Computed values

Formula, System, Theory, Remark, Result
amorphous Ga-Zn-O with Ga:Zn = 1:1, "O atom (bonded to 1 Ga and 3 Zn at 1.84 to 2.15 Å), quenched, defect-free, sample ID 3", DFT (r2SCAN), such values missed their lab check; a learned potential made the glass, electric quadrupole coupling constant C_Q of the O-17 nucleus -3.06 MHz; EFG asymmetry parameter η 0.11
amorphous oxide with a metal composition of In:Ga:Zn = 3:2:1, "O atom (bonded to 2 In and 1 Ga at 1.85 to 2.15 Å), quenched, defect-free, sample ID 7", DFT (r2SCAN), such values missed their lab check; a learned potential made the glass, electric quadrupole coupling constant C_Q of the O-17 nucleus 5.64 MHz; EFG asymmetry parameter η 0.43
amorphous oxide with a metal composition of In:Ga:Zn = 3:1:1, "O atom (bonded to 2 In and 1 Ga; 2.42 Å from the defect) at interstitial H (charge +1; as a hydroxyl; nearest metals Zn at 2.3 Å, In at 2.6 Å, In at 2.6 Å, In at 2.6 Å and In at 3.0 Å)", DFT (r2SCAN), "such values missed their lab check; a learned potential made the glass; the structure isn't a minimum in HSE06; includes a lasting rearrangement of the glass; the sign means little, as η is near 1", electric quadrupole coupling constant C_Q of the O-17 nucleus 4.73 MHz; EFG asymmetry parameter η 0.93
amorphous In-Ga oxide (In:Ga = 2:1), "O atom (bonded to 1 In and 2 Ga; 3.69 Å from the defect) at an O vacancy holding one H (charge +1; as H on metal; the missing O was bonded to 2 In and 1 Ga; nearest metals Ga at 1.9 Å, In at 2.3 Å, In at 2.6 Å, In at 3.2 Å and In at 3.4 Å)", LAK on r2SCAN geometries, such values missed their lab check; a learned potential made the glass, electric quadrupole coupling constant C_Q of the O-17 nucleus -3.64 MHz
amorphous In-Ga-Zn oxide (In:Ga:Zn = 4:1:1), "O atom (bonded to 1 In and 2 Ga; 2.74 Å from the defect) at interstitial H (charge +1; as a hydroxyl; nearest metals Ga at 2.6 Å, In at 2.6 Å, In at 2.8 Å, In at 3.0 Å and In at 3.3 Å)", DFT (r2SCAN), such values missed their lab check; a learned potential made the glass; the structure isn't a minimum in HSE06; includes a lasting rearrangement of the glass, electric quadrupole coupling constant C_Q of the O-17 nucleus 6.80 MHz; EFG asymmetry parameter η 0.24
amorphous In-Ga oxide (In:Ga = 1:5), "O atom (bonded to 1 In and 2 Ga; 2.96 Å from the defect) at interstitial H (charge -1; as a hydroxyl; nearest metals Ga at 2.2 Å, Ga at 2.3 Å, In at 2.7 Å, Ga at 3.3 Å and Ga at 3.6 Å)", DFT (r2SCAN), "such values missed their lab check; a learned potential made the glass; the structure isn't a minimum in HSE06; it may ionize in a larger cell; metals trap two of the electrons, and in HSE06 such forms are almost never as stable as charge +1", electric quadrupole coupling constant C_Q of the O-17 nucleus 5.59 MHz; EFG asymmetry parameter η 0.47
amorphous Ga-Zn-O with Ga:Zn = 1:2, "O atom (bonded to 2 Ga and 1 Zn at 1.85 to 2.01 Å), quenched, defect-free, sample ID 4", HSE06 on r2SCAN geometries, such values missed their lab check; a learned potential made the glass, electric quadrupole coupling constant C_Q of the O-17 nucleus 4.41 MHz
amorphous oxide with a metal composition of In:Ga:Zn = 2:1:2, "O atom (bonded to 2 In and 1 Zn; 3.11 Å from the defect) at interstitial H (charge -1; as H on metal; nearest metals Zn at 1.6 Å, Ga at 2.9 Å, In at 3.0 Å, Zn at 3.0 Å and In at 3.5 Å)", HSE06 on r2SCAN geometries, such values missed their lab check; a learned potential made the glass; usually not the lowest form at this charge, electric quadrupole coupling constant C_Q of the O-17 nucleus 6.38 MHz